Simulation summary

formula & symmetry & system & functional & remark & result \\
\hline
Heusler ScCu$_{2}$Ga & - & - & r2SCAN + Boltzmann transport with electron-phonon scattering & this method missed its lab check on Hall coefficients for a constant mean free path; may not be converged & ordinary weak-field Hall coefficient at 295 K (negative if electron-like) 0.227 ×10⁻¹⁰ m³/C; phonon-limited Hall mobility at 295 K 1.3 cm²/(V s) \\
HfO$_{2}$($\bar{1}$11) (monoclinic, clean surface) & - & ordered monolayer of the thiol C11H22S (R-SH → RS* + H*, R = undec-10-enyl, H* on a surface anion), 4.58 molecules per nm², 2 per cell & rev-vdW-DF2 & this kind of calculation missed its lab check; such tilts were far too large; protons moved, so the layer isn't quite the equation's product & mean tilt of the tails from the surface normal 41 degrees \\
wurtzite AlN alloyed with Zn and V at 4.17% and 2.08% of the cation sites, respectively & - & stress-free, one quasi-random Al45Zn2VN48 cell & PBEsol & the same calculation in r2SCAN+rVV10 missed its lab check & optical permittivity perpendicular to c 4.84; optical permittivity along c 5.16 \\
Al & Fm-3m & free-standing 2.35 nm diameter [100] nanowire, 109 atoms per repeat & r2SCAN & this method missed its lab check on elements' work functions & work function 4.28 eV \\
monoclinic (P21/c) ZrO2 & - & clamped to the polar phase's (001) plane at -3% biaxial strain, in its own lowest orientation & LDA & not checked against measurements & mean static permittivity (at fixed strain) 18.3; static permittivity normal to the film (at fixed strain, with its long axis along the film's normal and its twofold axis in the film's plane) 15.6; mean optical permittivity 5.35; lowest principal static permittivity (at fixed strain) 15.5; middle principal static permittivity (at fixed strain) 19.1; highest principal static permittivity (at fixed strain) 20.5 \\
reaction Si2* → 2 Si* on Si-terminated MnP-type RhSi(011) (axes b < a < c) & - & - & harmonic transition-state theory on RPBE//rev-vdW-DF2 & - & log10 of the forward rate constant in s⁻¹ (200 °C) 12.0; log10 of the forward rate constant in s⁻¹ (300 °C) 12.1; log10 of the forward rate constant in s⁻¹ (400 °C) 12.2; log10 of the backward rate constant in s⁻¹ (300 °C, per site at unit coverages) 7.0 \\
methyl-terminated OSG (SiCOH) with Me/Si ≈ 0.33 (Si$_{30}$C$_{10}$O$_{55}$H$_{30}$ cell) & - & reaction Si-O + H2O → Si-OH + H-O of one molecule with one Si-O bond, at one 1.62 Å bond picked for a low transition state, with the attacked Si bonded to 4 O, and the leaving O to 2 Si at an angle of 122° to the bond & rev-vdW-DF2 on r2SCAN+rVV10 geometries & not checked against measurements; the glass is a bond-switching model & energy of the molecule beside the bond before it reacts (relative to the free gas and the empty glass) -0.38 eV \\
amorphous Si$_{3}$N$_{4}$ surface with 4.3 NH$_{2}$ nm⁻² and 4.3 NH nm⁻² & - & reaction C3H8Cl2NSi* + H* → C3H9Cl2NSi at a full inhibitor layer of trichloro(propyl)silane (bound by Si(nPr)Cl3 + H* → SiC3H7Cl2* + HCl; 2.6 per nm²), 1.16 nm² cell & optB88-vdW//r2SCAN+rVV10 & r2SCAN+rVV10 missed its lab check on layers' densities and losses; its edge-sharing tetrahedra may be unusually reactive; one patch of a glass that a learned potential made; other bonds change too; the slab has a lower form & reaction energy (to the adsorbed products) 2.02 eV; reaction energy (to the separated products) 3.20 eV; desorption energy of the gaseous product 1.18 eV \\
InGaZnO$_{4}$ (amorphous, low density, 5.53 g/cm³) & - & O atom (bonded to 1 In, 1 Ga and 1 Zn; 3.46 Å from the defect) at an O vacancy (charge +2; the missing O was bonded to 1 In, 2 Ga and 1 Zn; nearest metals Ga at 2.1 Å, Ga at 2.2 Å, In at 2.5 Å, Zn at 2.8 Å and Ga at 3.7 Å) & HSE06 on r2SCAN geometries & such values missed their lab check; a learned potential made the glass & quadrupole coupling C_Q of ¹⁷O 5.06 MHz \\
NbBe$_{3}$ & R$\bar{3}$m & r2SCAN structure & r2SCAN & - & ballistic conductance per area (across the (0001) plane) 0.336 ×10¹⁵ S/m²; ballistic conductance per area (across the (10-10) plane) 0.417 ×10¹⁵ S/m²; ballistic conductance per area (across the (11-20) plane) 0.413 ×10¹⁵ S/m²; ballistic conductance per area (across the (10-11) plane) 0.415 ×10¹⁵ S/m² \\
TiSi$_{2}$ & Fddd & interstitial palladium atom & optB86b-vdW on r2SCAN geometries & not checked against measurements & solution energy (against bulk Pd) 1.99 eV \\
gas-phase dissociation HfCl3(StBu)⁺ → HfCl2(StBu) + Cl⁺ & - & - & ωB97M-V//ωB97X-D3(BJ) & not checked against measurements & dissociation energy at 0 K 9.37 eV \\